First-principles data

We ran DFT (r2SCAN) on AlIrRh2 in I4/mmm and found that its N(EF) including spin-orbit coupling is 0.42 per eV per atom and its cohesive energy per atom with spin-orbit coupling (SOC) is 5.63 eV per atom. We ran DFT (r2SCAN) on UNi2K2S4 in C2/m and found that its N(EF) including spin-orbit coupling is 0.44 per eV per atom. We ran DFT (r2SCAN) on HfGeAs in P4/nmm and found that its N(EF) including spin-orbit coupling is 0.31 per eV per atom. When NbRhIrZn in F-43m is calculated with DFT (r2SCAN), the N(EF) including spin-orbit coupling is 0.65 per eV per atom and the cohesive energy per atom with spin-orbit coupling (SOC) is 5.38 eV per atom. When AlMnTa in Imma is calculated with DFT (r2SCAN), the N(EF) including spin-orbit coupling is 0.25 per eV per atom and the cohesive energy per atom with spin-orbit coupling (SOC) is 5.09 eV per atom. We ran DFT (r2SCAN) on CoWB in Pnma and found that its N(EF) including spin-orbit coupling is 0.20 per eV per atom and its cohesive energy per atom with spin-orbit coupling (SOC) is 6.50 eV per atom. We ran DFT (r2SCAN) on RuMn4W in F-43m and found that its N(EF) including spin-orbit coupling is 0.80 per eV per atom and its cohesive energy per atom with spin-orbit coupling (SOC) is 4.30 eV per atom. When RhHf2Ge in P21/m is calculated with DFT (r2SCAN), the N(EF) including spin-orbit coupling is 0.74 per eV per atom. When Pd13Pt2 in P-1 is calculated with DFT (r2SCAN), the N(EF) including spin-orbit coupling is 1.51 per eV per atom. When Ir5Mo4V in P4/mmm is calculated with DFT (r2SCAN), the N(EF) including spin-orbit coupling is 0.61 per eV per atom. We ran DFT (r2SCAN) on Ag4SbTe in P4/mmm and found that its N(EF) including spin-orbit coupling is 0.20 per eV per atom. We ran DFT (r2SCAN) on Au2ScSb in P4/mmm and found that its N(EF) including spin-orbit coupling is 0.42 per eV per atom. We ran r2SCAN+rVV10 on TlGdAgTe3 in Cmcm and found that its N(EF) including spin-orbit coupling is 0.43 per eV per atom. When AuPd4Mn5 in P4/mmm is calculated with DFT (r2SCAN), the N(EF) including spin-orbit coupling is 0.20 per eV per atom. When AlW2B2 in P4/mbm is calculated with DFT (r2SCAN), the N(EF) including spin-orbit coupling is 0.38 per eV per atom and the cohesive energy per atom with spin-orbit coupling (SOC) is 6.56 eV per atom. We ran DFT (r2SCAN) on Sn2Ga3IrLa3 in P-62m and found that its N(EF) including spin-orbit coupling is 0.39 per eV per atom. When SnPt2 in I4/mmm is calculated with DFT (r2SCAN), the N(EF) including spin-orbit coupling is 0.34 per eV per atom. When Pt3NiCr in Cmcm is calculated with DFT (r2SCAN), the N(EF) including spin-orbit coupling is 0.89 per eV per atom and the cohesive energy per atom with spin-orbit coupling (SOC) is 4.96 eV per atom. When SnZn5Ti6 in Cmmm is calculated with DFT (r2SCAN), the N(EF) including spin-orbit coupling is 0.38 per eV per atom. We ran DFT (r2SCAN) on Al2Pt3La in P6/mmm and found that its N(EF) including spin-orbit coupling is 0.31 per eV per atom and its cohesive energy per atom with spin-orbit coupling (SOC) is 5.58 eV per atom. We ran r2SCAN+rVV10 on Y3ZrSb4 in Cmmm and found that its N(EF) including spin-orbit coupling is 0.29 per eV per atom. We ran r2SCAN+rVV10 on SnCuBaSb in Cmcm and found that its N(EF) including spin-orbit coupling is 0.37 per eV per atom. When Nb2Ta4Si3C3 in C2/c is calculated with DFT (r2SCAN), the N(EF) including spin-orbit coupling is 0.31 per eV per atom and the cohesive energy per atom with spin-orbit coupling (SOC) is 7.21 eV per atom. We ran DFT (r2SCAN) on Er7Au2Te2 in C2/m (remark: 4f levels left out) and found that its N(EF) including spin-orbit coupling is 0.58 per eV per atom.